Calculated properties

| Compound | System | Theory | Remark | Result |
|---|---|---|---|---|
| (0001) surface of β-Si₃N₄ covered with NH₂ (6.0 nm⁻²) and NH (6.0 nm⁻²) | reaction Ta-N-H* + AlCl3 → Ta-N-AlCl2* + HCl (next cycle's ligand exchange; following N-H* + TaCl5 → N-TaCl4* + HCl and then N-TaCl4* + NH3 → N-TaCl3(NH2)* + HCl and then N-TaCl3(NH2)* + NH3 → N-TaCl2(NH2)2* + HCl and then N-TaCl2(NH2)2* + NH3 → N-TaCl(NH2)3* + HCl and then N-TaCl(NH2)3* + NH3 → N-Ta(NH2)4* + HCl; the grafted Ta is bonded to one NH of the surface), slab area 1.50 nm² per cell | transition-state theory on RPBE//r²SCAN+rVV10 | r2SCAN+rVV10 missed its lab check on barriers; a higher saddle may lie on the way; a lower path may exist; the products lie above the transition state | log10 of k in s⁻¹ for the step from an intermediate over the barrier at 100 °C -5.2; log10 of k in s⁻¹ for the step from an intermediate over the barrier at 200 °C -1.4; log10 of k in s⁻¹ for the step from an intermediate over the barrier at 300 °C 1.1; log10 of k in s⁻¹ for the step from an intermediate over the barrier at 400 °C 2.8 |
| alpha-AlF₃(11-20) | ligand transfer F* + BCl3 → Cl* + BFCl2, which hands Cl to a top Al atom (originally bonded to 5 F), 1.39 nm^2 surface supercell | transition-state theory on r²SCAN+rVV10 | this method missed its lab check on barriers; a lower path may exist; the products lie above the transition state | log10 of the surface reaction rate constant in s⁻¹ at 150 °C, from the adsorbed state 9.7; log10 of the surface reaction rate constant in s⁻¹ at 250 °C, from the adsorbed state 10.5; log10 of the surface reaction rate constant in s⁻¹ at 350 °C, from the adsorbed state 11.0 |